DFT results

When Co substituting for Ag (next to 7 Ag and 3 Te) in RbAg3Te2 (P-1) (1 in 18) is calculated with HSE06, the calculated largest gap near EF is 1.079 eV, the calculated electronic gap between occupied and empty levels is 1.079 eV, the net spin magnetic moment per cell is 2 Bohr magnetons and the max. atomic spin moment ms is 1.949 Bohr magnetons.

When cesium substituting for barium (Cs_Ba) in BaMgLaRuO6 (I-4) (on 1 of 4 sublattice sites) is calculated with HSE06 (remark: not the ground state), the calculated largest gap near EF is 1.766 eV, the calculated electronic gap between occupied and empty levels is 0.000 eV, the net spin magnetic moment per cell is 11 Bohr magnetons and the max. atomic spin moment ms is 1.971 Bohr magnetons.

We ran LDA on sodalite-type Ca4Al6O13 and found that its calculated largest gap near EF is 3.841 eV and its calculated electronic gap between occupied and empty levels is 3.841 eV.

When neutral interstitial tin (Sn_i) in Sn2SiGeO8 (C2) (24 atoms/cell) is calculated with HSE06@PBE, the calculated largest gap near EF is 2.388 eV and the calculated electronic gap between occupied and empty levels is 2.388 eV.